Calculated properties

CeRe$_{2}$SiC in Cmcm by r2SCAN -> mass density 11.49 g/cc, decomposition energy (negative if stable) -50 meV/atom, atomisation energy per atom 6.78 eV atom⁻¹, DOS(E$_{F}$) 0.61 per eV per atom
Th$_{2}$Pd$_{2}$Sn in Cmmm by r2SCAN -> mass density 10.91 g/cc, atomisation energy per atom 5.52 eV atom⁻¹, DOS(E$_{F}$) 0.701 per eV per atom
CsMgAlSe$_{3}$ in Cmcm by r²SCAN+rVV10 -> mass density 4.13 g/cc, decomposition energy (negative if stable) 28 meV/atom, atomisation energy per atom 3.80 eV atom⁻¹
VWN$_{2}$ in Pbcm by r2SCAN -> mass density 11.11 g/cc, decomposition energy (negative if stable) 120 meV/atom, atomisation energy per atom 6.35 eV atom⁻¹
K$_{2}$Mn$_{5}$Cl$_{12}$ in P$\bar{1}$ by r²SCAN+U+rVV10 -> mass density 2.52 g/cc, decomposition energy (negative if stable) 25 meV/atom
NiPt$_{5}$Cu$_{4}$ in P4$_{2}$ by PBE -> mass density 15.39 g/cc, decomposition energy (negative if stable) 58 meV/atom, atomisation energy per atom 4.74 eV atom⁻¹, DOS(E$_{F}$) 1.02 per eV per atom
NaLaPb in Pnma by r2SCAN -> mass density 6.40 g/cc, atomisation energy per atom 3.17 eV atom⁻¹, DOS(E$_{F}$) 0.037 per eV per atom
AgCuCl$_{2}$ in R3m by r²SCAN+rVV10 -> mass density 4.89 g/cc, atomisation energy per atom 3.09 eV atom⁻¹
K$_{2}$CuF$_{4}$ (potassium tetrafluorocuprate(II)) in Cmce by r²SCAN+rVV10 -> mass density 3.42 g/cc, decomposition energy (negative if stable) -4 meV/atom, atomisation energy per atom 3.95 eV atom⁻¹ [measured: K2CuF4 (phase not stated): density = 3.29 g/cm³]
Rh$_{2}$VSn in I4/mmm by PBE -> mass density 10.12 g/cc, decomposition energy (negative if stable) 13 meV/atom, atomisation energy per atom 5.41 eV atom⁻¹, DOS(E$_{F}$) 1.00 per eV per atom
KAu2Ga2 in Pmmn by r2SCAN -> mass density 8.53 g/cc, decomposition energy (negative if stable) 21 meV/atom, atomisation energy per atom 2.99 eV atom⁻¹, DOS(E$_{F}$) 0.32 per eV per atom
K$_{2}$SrPb in P6$_{3}$/mmc by r²SCAN+rVV10 -> mass density 3.50 g/cc, decomposition energy (negative if stable) 54 meV/atom, atomisation energy per atom 2.03 eV atom⁻¹, DOS(E$_{F}$) 0.09 per eV per atom